Calculations on Ba$_2$La$_2$O$_2$S$_3$ in C2/m with DFT (PBEsol) (remark: doubtful: it relaxed to a cell whose proportions differ from the given one's by over 8%; without LO-TO splitting) yield a highest zone-center phonon frequency of 521 cm⁻¹.

With HSE06 hybrid DFT, we obtain for MgRh2PtB in P4/mmm (remark: without LO-TO splitting) a highest zone-center phonon frequency of 643 cm⁻¹.

With DFT (PBEsol), we obtain for Sc$_3$S$_2$ in R$\bar{3}$m (remark: without LO-TO splitting) a highest zone-center phonon frequency of 346 cm⁻¹.

With r2SCAN meta-GGA, we obtain for KPtO$_6$I in P312 (+1.5% biaxial strain in the (11-20) plane) (remark: without LO-TO splitting) a highest zone-center phonon frequency of 664 cm⁻¹.